Formula; Functional; Remark; Formation energy of the Cu vacancy [eV]; Formation energy of the Cu self-interstitial [eV]
Cu self-diffusion along the Σ11 (332)[1-10] symmetric tilt grain boundary in fcc Cu; DFT (PBEsol); the same calculation in r2SCAN missed its lab check; 0.66; 0.80